Compound	Space group	Case	Theory	Remark	Result
tetragonal Ti4CrGa3	I4/mmm	(100) slab, 10.7 Å thick	PBEsol	-	density of electronic states g(E) within roughly 0.2 eV on either side of the Fermi level 0.812 states/eV per atom
trigonal ordered Hg0.5Zn0.5Se	P3m1	point defect Vac_Se[0] (site 6 of 8), relative to the pure elements, supercell of 48 atoms	PBEsol	-	formation energy 2.11 eV
rhombohedral ordered Zr0.75Ti0.25Se2	R-3m	vanadium incorporated on the Zr sublattice, site fraction 1/6	PBEsol+DMFT	-	largest long-lived d-shell local moment in the paramagnetic state 2.538 μ_B; largest instantaneous d-shell magnetic moment 2.918 μ_B
RhSn2	I4/mcm	(101) surface, 8.5 Å film	r2SCAN+SOC	doubtful	density of electronic states g(E) within roughly 0.2 eV on either side of the Fermi level 0.529 states/eV per atom